{"formula": "Hg₃TaClF₅", "sg": "No. 8", "xc": "r2SCAN+rVV10", "minimum plasma energy over polarizations [eV]": 0.09, "solar-weighted absorptance of a planar surface [%]": 55, "quasi-static Q_LSPR (−ε1/ε2) at 633 nm": 0.00, "optical reflectivity at a wavelength of 633 nm [%]": 48}
{"formula": "KSrTa₂O₆", "sg": "No. 123", "xc": "r2SCAN+rVV10", "minimum plasma energy over polarizations [eV]": 3.91, "solar-weighted absorptance of a planar surface [%]": 45, "quasi-static Q_LSPR (−ε1/ε2) at 633 nm": 0.17, "optical reflectivity at a wavelength of 633 nm [%]": 34}